First-principles data

[r2SCAN+rVV10] AuY5Te4 [I4/m, No. 87]: V/N = 29 Å³/atom